| crystal | case | method | remark | ε(+2/0) − E_VBM, a-Hf₀.₅Zr₀.₅O₂ [eV] |
|---|---|---|---|---|
| oxygen vacancy near the a-Hf₀.₅Zr₀.₅O₂/a-SiO₂ interface | 0.3 Å deep in a-Hf₀.₅Zr₀.₅O₂, measured from interface 1 | TASK | one site in one model; a lower structure may be missing; the same calculation in HSE06 missed its lab check | 2.99 |